DFT results

Q: What does LDA give for the Nb2Co2GaSb (110) surface (No. 122) (4.1 Å film)?
A: The calculated band gap is 0.00 eV.

Q: What does AM05 give for Si on the Fe site (next to 8 Fe) in D03 Fe3Ga (16.7% Si)?
A: The density of states within about 0.4 eV of the Fermi level is 0.924 states/eV per atom, the spin polarisation near the Fermi level is 17.61 %, the net spin moment of the cell is 2.691 μB and the largest spin moment on one atom is 2.279 μB.

Task: estimate the r2SCAN result for the CaPtCuGa2 (100) surface (No. 119) (4.1 Å film).
Answer: surface energy 1.00 J/m²

Q: What does r2SCAN give for neutral interstitial Al in ScPtAl (No. 62) (24-atom cell)?
A: The largest shift of a host atom is 1.031 Å.

Q: What does PBEsol give for Si substituting for Be in BeCu (Pm-3m) (1 in 16)?
A: The density of states within about 0.4 eV of the Fermi level is 0.247 states/eV per atom.

Q: What does r2SCAN give for In on the Ga site in Ba2GaBi5 (No. 107) (1 in 4)?
A: The substitution energy is -0.49 eV.

Task: estimate the HSE12s result for the (010) surface of Bi2Te2Se (P21/m) (10.8 Å film) (remark: doubtful: the cell's symmetry or starting geometry may have kept it from a lower structure).
Answer: electron affinity 4.83 eV

Q: What does r²SCAN+rVV10 give for the Nb4AlB (101) surface (No. 124) (3.9 Å film)?
A: The work function is 3.94 eV.

Task: estimate the PET-OMat-S (machine-learned potential) result for Te on the Se site in Th2N2Se (No. 164) (1 in 6).
Answer: substitution energy 1.12 eV

Task: estimate the HSE12s result for Ba2MgN6Ge6O6 (No. 148).
Answer: calculated band gap 4.13 eV

Task: estimate the AM05 result for Ag on the Cu site (next to 3 Au, 5 In and 6 Ni) in Ni5AuCu2In4 (No. 156) (1 in 6).
Answer: density of states within about 0.4 eV of the Fermi level 0.527 states/eV per atom

Q: What does r2SCAN give for As on the O site (4-fold site) in MgVO3 (No. 63) (1 in 18)?
A: The net spin moment of the cell is 5 μB and the largest spin moment on one atom is 0.789 μB.

Q: What does r2SCAN give for Nb8Ir (No. 139)?
A: The density of states within about 0.2 eV of the Fermi level is 0.807 states/eV per atom.

Task: estimate the r2SCAN result for the Ti2TaNbC4 (110) surface (No. 99) (4.4 Å film).
Answer: surface energy 1.89 J/m²

Task: estimate the r²SCAN+rVV10 result for the Sb4Se3Te3 (100) surface (No. 71) (8.5 Å film) (remark: doubtful).
Answer: work function 4.70 eV

Q: What does PBEsol give for I on the Te site in FrRb3Te2 (No. 115) (1 in 8) (remark: doubtful)?
A: The net spin moment of the cell is 0.250 μB and the largest spin moment on one atom is 0.009 μB.

Task: estimate the DD-r²SCANH result for Re on the Ge site in Zr3GeO8 (No. 121) (1 in 4).
Answer: calculated gap between filled and empty levels 2.394 eV and net spin moment of the cell 1 μB

Q: What does WC give for the (010) surface of Ag2HgGeS3Te (Cm) (8.0 Å film)?
A: The ionization potential is 5.73 eV.

Q: What does EAM (force field) give for the (100) surface of CoAg3Cu2 (C2/m) (8.2 Å film)?
A: The surface energy is 1.23 J/m².

Q: What does MACE-MPA-0 (machine-learned potential) give for Au on the Pd site in Fe2RhPd (No. 123) (1 in 8)?
A: The substitution energy is 0.39 eV.

Q: What does PBEsol give for As on the N site in Zr3GaN2 (No. 194) (1 in 12)?
A: The density of states within about 0.4 eV of the Fermi level is 0.416 states/eV per atom.

Task: estimate the optB88-vdW result for neutral B in an interstitial position in Zr3Ti3Ge2P (No. 189) (27-atom cell).
Answer: density of states within about 0.4 eV of the Fermi level 0.554 states/eV per atom

Task: estimate the MS0 result for ZnInAl10 (No. 12).
Answer: reflectance at 589 nm 91.34 %, refractive index at 589 nm 1.188, extinction coefficient at 589 nm 7.078, refractive index at 193 nm 0.116 and extinction coefficient at 193 nm 2.204

Task: estimate the HSE12s result for the Co2AgCu2Al5 (010) surface (No. 8) (8.0 Å film).
Answer: density of states within about 0.2 eV of the Fermi level 0.288 states/eV per atom